DFT results

Task: estimate the r2SCAN+rVV10 result for a surface Cu atom (bonded to 9 Cu, and to Cl of the adsorbate; 0.1 Å above the adsorbate-free surface's top heavy atom; one of 4 alike) beside reacted Si2Cl6 (split into Cl5Si2 (on Cu) and Cl (on Cu)) on uncovered (111) face of copper (coverage 1.14 × 10¹⁴ cm⁻²) (remark: other products may be lower).
Answer: minimum bond distance r_min(Cu–Cu) 2.51 angstrom, maximum bond distance r_max(Cu–Cu) 2.54 angstrom and substrate–adsorbate bond distance d(Cu–Cl) 2.66 angstrom